{"formula": "the reaction cyclo[C(O)CHCHCHCHCH]* → cyclo[CCHCHCHCHCH]* + O* on Rh(100)", "xc": "harmonic transition-state theory on optB88-vdW//rev-vdW-DF2", "remark": "the same calculation in rev-vdW-DF2 missed its lab check on barriers", "log10 of the forward rate constant in s⁻¹ (200 °C)": -3.2, "log10 of the forward rate constant in s⁻¹ (300 °C)": -0.4, "log10 of the forward rate constant in s⁻¹ (400 °C)": 1.6, "log10 of the backward rate constant in s⁻¹ (300 °C, per site at unit coverages)": 4.7}
{"formula": "InP", "case": "Nb-on-In substitution, in its lowest form at each charge", "xc": "DD-r²SCAN", "isotropic principal value of the elastic dipole (positive if it expands the crystal) (charge +2, Fermi level at the valence band top) [eV]": 0.4}
{"formula": "amorphous SiO2 with a monoclinic HfO2(001) overlayer", "case": "Hf atom (bonded to 6 O at 1.95 to 2.33 Å; 2.2 Å from the defect's centre; 1.1 Å into the monoclinic HfO2 from the interface) at an O vacancy (charge +1; spin moment 1 μB; 0.8 Å into the monoclinic HfO2 from the interface) in a stack", "xc": "PBEsol ΔSCF on HSE06 geometries", "remark": "atoms' shifts narrowly missed their lab check; one small model of the interface; the mean of any spin-split line; includes a move of the unpaired electrons, which photoemission may not show; the frozen core made Hf's shifts 21% too large in test molecules", "core-level Hf 4f binding-energy shift (relative to the same atom without the defect) [eV]": 0.20}
{"formula": "Ge-Si bond breaking by HF2⁻(aq) in SiGe modeled as a GeH2(SiH3)-SiH3 cluster", "case": "2 further explicit waters, etchant at 1 mol/L, direct path with no adduct", "xc": "ωB97M-V/SMD//B3LYP-D4", "remark": "this method missed its lab check", "electronic energy of the reactant complex relative to the separated reactants [kJ/mol]": -17.2, "electronic energy of the transition state relative to the separated reactants (Ge-F forms, Ge-Si breaks and H transfer) [kJ/mol]": 116.7, "electronic energy of the product complex relative to the separated reactants [kJ/mol]": -23.4}
{"formula": "gaseous SiMe3(NEtMe)", "case": "name: (ethylmethylamino)trimethylsilane", "xc": "binary-encounter-Bethe (BEB) theory on G0W0 levels//ωB97X-D3(BJ)", "remark": "not checked against measurements", "total electron-impact ionization cross section at 10 eV [Å²]": 0.307, "total electron-impact ionization cross section at 12 eV [Å²]": 0.934, "total electron-impact ionization cross section at 15 eV [Å²]": 3.24, "total electron-impact ionization cross section at 20 eV [Å²]": 9.02, "total electron-impact ionization cross section at 30 eV [Å²]": 17.2, "total electron-impact ionization cross section at 50 eV [Å²]": 23.6}
{"formula": "the reaction Mo(NH3)P(PF3)4* → Mo(NH3)(PF3)4* + P* on Mo/N-terminated β-Mo2N(001)", "xc": "optB88-vdW//rev-vdW-DF2", "remark": "this method puts whole depositions too far uphill", "reaction energy (each species adsorbed separately) [eV]": -0.14}
{"formula": "RuO2/AlN/RuO2 stack in short circuit ((0001)-oriented wurtzite film, O-terminated (101) electrodes)", "case": "8 cation planes thick, rutile RuO2 strained to fit the film, single domain, polarized from bottom to top, with one N moved from the film's outermost layer into the electrode at the top interface, one per 50 Å², neutral cell, planes counted from the interface that the polarization points away from", "xc": "r²SCAN+rVV10", "remark": "not checked against measurements; an electrode reconstructed", "mean cation Bader charge in cation plane 1 [e]": 2.42, "mean cation Bader charge in cation plane 2 [e]": 2.40, "mean cation Bader charge in cation plane 3 [e]": 2.40, "mean cation Bader charge in cation plane 4 [e]": 2.40, "mean cation Bader charge in cation plane 5 [e]": 2.40, "mean cation Bader charge in cation plane 6 [e]": 2.40}
{"formula": "Ca atom inserted into amorphous La2Si2O7", "case": "charge +2, Fermi level at mid-gap, mean over cells' lowest sites", "xc": "DD-PBE0 on r²SCAN geometries", "remark": "not checked against measurements; a learned potential made the glass", "solution energy (against a free Ca atom) [eV]": -6.29}
{"formula": "a-In–Ga–Zn–O with cation ratio In:Ga:Zn = 3:1:2", "case": "metal with a share of the trapped electrons at interstitial H (charge -1; with two electrons trapped on metals)", "xc": "LAK ΔSCF on r²SCAN geometries", "remark": "not checked against measurements; a learned potential made the glass; most sites may ionize in a larger cell; some sites aren't minima in HSE06; most sites include a lasting rearrangement of the glass; most sites are probably less stable than at charge +1", "scatter (1σ) of the core-level In 3d binding-energy shift (over 34 sites where that is In) [eV]": 0.31}
{"formula": "monoclinic HfO2", "sg": "P21/c", "case": "Ti on Hf's site next to interstitial O, charge -1, spin 1/2, about C1 symmetry, nucleus: Hf with 7 O at 2.05 to 2.25 Å, 3.16 Å from the atom with the most spin", "xc": "r²SCAN on HSE06 geometries", "remark": "this charge is never the stable one", "net spin on the atom (in its Voronoi cell) [electrons]": -0.006}
{"formula": "aqueous reaction Si(NHSiH3)(NH2)2-NHSiH3 + H2F3⁻ (Si–N scission, SiN_x cluster model)", "case": "3 further explicit waters, etchant at 1 mol/L, associative path", "xc": "ωB97M-V/C-PCM//B3LYP-D4", "remark": "this method missed its lab check", "Gibbs energy of the reactant complex relative to the separated reactants (25 °C) [kJ/mol]": 15.6, "Gibbs energy of the first transition state relative to the separated reactants (Si-F forms, 25 °C) [kJ/mol]": 38.6, "Gibbs energy of the first intermediate relative to the separated reactants (adduct, 25 °C) [kJ/mol]": -27.0, "Gibbs energy of the second transition state relative to the separated reactants (2 H transfers, 25 °C) [kJ/mol]": -7.6, "Gibbs energy of the second intermediate relative to the separated reactants (adduct, 25 °C) [kJ/mol]": -37.3, "Gibbs energy of the third transition state relative to the separated reactants (Si-F forms, 25 °C) [kJ/mol]": 15.9}
{"formula": "migration of atomic boron out toward the Al-terminated (001) face of θ-phase CuAl2", "case": "1.4 B atoms/nm², from its most stable site up to 2.15 Å deep to that on the surface", "xc": "RPBE on rescaled rev-vdW-DF2 geometries", "remark": "not checked against measurements; the highest saddle may be that of a move along the surface; not the effective barrier, as the route passes a lower minimum that would trap the atom", "energy of the saddle point relative to the starting site (without zero-point energy) [eV]": 0.51}
{"formula": "an adatom of Si on free-standing monolayer 1T-HfS2", "xc": "HSE06", "remark": "such sites, shapes and spins missed their lab check", "net spin moment (charge -1) [μB]": 3, "distance from the Si atom to its nearest neighbour, S (charge -1) [Å]": 2.34, "height of the Si atom above the sheet's outer atomic plane (charge -1) [Å]": 1.26, "Bader charge of the Si atom (charge -1) [e]": 1.24}
{"formula": "gaseous ClF2", "case": "name: chlorine difluoride", "xc": "binary-encounter-Bethe (BEB) theory on G0W0 levels//ωB97X-D3(BJ)", "remark": "not checked against measurements", "total electron-impact ionization cross section at 200 eV [Å²]": 4.95, "total electron-impact ionization cross section at 500 eV [Å²]": 3.18, "total electron-impact ionization cross section at 1000 eV [Å²]": 2.00}
{"formula": "cleavage by HF with HCl of the Si–O bond of Si(NH2)(OH)2–OSiH3, a silicon oxynitride cluster, in aqueous medium", "case": "3 further explicit waters, etchant at 1 mol/L, its parts already together, associative path", "xc": "LC-ωPBE-D3(BJ)/SMD//B3LYP-D4", "remark": "this method missed its lab check", "Gibbs energy of the reactant complex relative to the separated reactants (25 °C) [kJ/mol]": -25.9, "Gibbs energy of the first transition state relative to the separated reactants (Si-F forms, 25 °C) [kJ/mol]": -11.3, "Gibbs energy of the first intermediate relative to the separated reactants (adduct, 25 °C) [kJ/mol]": -48.0, "Gibbs energy of the second transition state relative to the separated reactants (H transfer, 25 °C) [kJ/mol]": -25.3, "Gibbs energy of the second intermediate relative to the separated reactants (adduct, 25 °C) [kJ/mol]": -24.6, "Gibbs energy of the third transition state relative to the separated reactants (Si-O breaks, 25 °C) [kJ/mol]": -5.2}
{"formula": "hydroxylated m-ZrO2(-111) slab carrying 4.5 bridging OH groups per square nanometre", "case": "reaction O-H* + AlEt3 → O-AlEt2* + C2H6 (first ligand exchange), 1.33 nm² cell", "xc": "transition-state theory on HSE06-D3(BJ)//r²SCAN+rVV10", "remark": "r2SCAN+rVV10 missed its lab check on barriers", "log10 of the rate constant of crossing the barrier in s⁻¹ (from the adsorbed state, 100 °C)": 6.0, "log10 of the rate constant of crossing the barrier in s⁻¹ (from the adsorbed state, 200 °C)": 7.3, "log10 of the rate constant of crossing the barrier in s⁻¹ (from the adsorbed state, 300 °C)": 8.2, "log10 of the rate constant of crossing the barrier in s⁻¹ (from the adsorbed state, 400 °C)": 8.8}
{"formula": "a-In–Ga–Zn–O with cation ratio In:Ga:Zn = 2:1:1", "case": "O atom (bonded to 2 In and 1 Ga; to 3 In and 1 Ga without the defect; 2.74 Å from the defect) at an O vacancy holding one H (charge -1; as H on metal; the missing O was bonded to 3 In and 1 Zn; nearest metals In at 1.8 Å, In at 2.1 Å, Zn at 2.2 Å, In at 2.3 Å and Ga at 3.2 Å)", "xc": "HSE06 on r²SCAN geometries", "remark": "such values missed their lab check; a learned potential made the glass; it may ionize in a larger cell; metals trap two of the electrons, and in HSE06 such forms are almost never as stable as charge +1", "quadrupole coupling C_Q of ¹⁷O [MHz]": 4.89}
{"formula": "the gas-phase protolysis Si(NH2)(OCH3)3 + NH3 → Si(NH2)2(OCH3)2 + CH3OH", "xc": "PW6B95-D3(BJ)//ωB97X-D3(BJ)", "reaction enthalpy at 298 K [kJ/mol]": 44.1}
{"formula": "clean Pt(111)", "case": "ordered monolayer of the alkyne C14H26 (R-C≡CH → RCC* + ½ H2, R = dodecyl), 5 molecules per nm², 1 per cell", "xc": "rev-vdW-DF2", "remark": "not checked against measurements", "reaction energy per molecule (from the uncoated surface and the gas, negative if favourable) [eV]": -2.14, "reaction energy per area (from the uncoated surface and the gas, negative if favourable) [eV/nm²]": -10.7, "work function of the uncoated surface [eV]": 5.98}
{"formula": "non-crystalline In2O3", "case": "O atom (bonded to 4 In; 3.88 Å from the defect) at interstitial H (charge +1; as a hydroxyl; nearest metals In at 2.5 Å, In at 2.6 Å, In at 2.7 Å, In at 2.8 Å and In at 2.9 Å)", "xc": "HSE06 on r²SCAN geometries", "remark": "such values missed their lab check; a learned potential made the glass", "quadrupole coupling C_Q of ¹⁷O [MHz]": 2.78}
{"formula": "θ-Al2O3", "sg": "C2/m", "case": "Si on Al's site, charge 0, spin 1/2, on the Al site with 4 O at a mean 1.77 Å, about C1 symmetry", "xc": "DD-PBE0 on HSE06 geometries", "remark": "this charge is never the stable one", "net spin on all the Al atoms [electrons]": 0.22, "net spin on all the O atoms [electrons]": 0.41, "net spin on all the Si atoms [electrons]": 0.38}
{"formula": "non-crystalline In-Ga oxide of metal composition In:Ga = 1:1", "case": "O atom (bonded to 3 In; 3.19 Å from the defect) at an O vacancy holding one H (charge +1; as H on metal; the missing O was bonded to 3 In and 1 Ga; nearest metals In at 2.0 Å, In at 2.1 Å, Ga at 2.4 Å, In at 2.6 Å and In at 3.8 Å)", "xc": "r2SCAN", "remark": "such values missed their lab check; a learned potential made the glass", "quadrupole coupling C_Q of ¹⁷O [MHz]": 4.81, "field-gradient asymmetry η": 0.48}
{"formula": "splitting of adsorbed Al(N(CH3)2)2F into surface-bound Al(N(CH3)2)2 and one fluorine adatom on the aluminum-terminated (10-11) face of Ni2Al3", "xc": "rev-vdW-DF2", "remark": "this method missed its lab check", "activation barrier from the adsorbed reactant [eV]": 1.19, "energy of the transition state relative to the gas-phase reactant [eV]": -2.15}
{"formula": "SiH4* → SiH3* + H* step on Si-terminated NiSi2(111) at a CO precoverage of 7.8 nm⁻²", "case": "1.15 nm² cell", "xc": "harmonic transition-state theory on r²SCAN+rVV10//rev-vdW-DF2", "remark": "the same calculation in rev-vdW-DF2 missed its lab check on clean surfaces' barriers; the surface itself rearranges; the layer rearranges into a lower form than its reference; an adsorbed state may be short-lived; the layer has a lower arrangement that the search missed; counts from the reactant's rearranged layer; the top may be too high, as its layer is in a higher form than the reactant's; the layer is metastable; only an estimate, as no saddle converged", "log10 of the forward rate constant in s⁻¹ (200 °C)": 4.3, "log10 of the forward rate constant in s⁻¹ (300 °C)": 5.6, "log10 of the forward rate constant in s⁻¹ (400 °C)": 6.6}